crystal  case  theory  remark  result
slab model of the tetragonal Hf0.5Zr0.5O2 (112) surface (P42/nmc, free-standing, 8 cation layers)  indexing cell: 3.6 × 3.6 × 5.2 Å, cation order: alternating Hf/Zr planes, HCl coverage: 1 per 37 Å² cell on each face  PBEsol on r2SCAN+rVV10 geometries  not checked against measurements; it may have no barrier to the lower form; rough, as the bare film leaves this phase; only metastable  energy change from the bare film (per HCl taken up, negative if favorable) -1.976 eV
polar o-phase (Pca21) ZrO2 (100) film with 6 layers of metal ions and vacuum on both sides  polar along c, each face carrying 2 NH3 per 26 Å² surface cell  r2SCAN+rVV10  not checked against measurements; the bare film is only metastable  energy change from the bare film (per NH3 taken up, negative if favorable) -0.999 eV
polar o-phase (Pca21) HfO2 (011) film with 8 layers of metal ions and vacuum on both sides  polar along c, each face carrying 3 HF per 37 Å² surface cell  LDA on r2SCAN+rVV10 geometries  not checked against measurements; includes the effect of the field from its faces' net charge; the bare film is only metastable  energy change from the bare film (per HF taken up, negative if favorable) -2.234 eV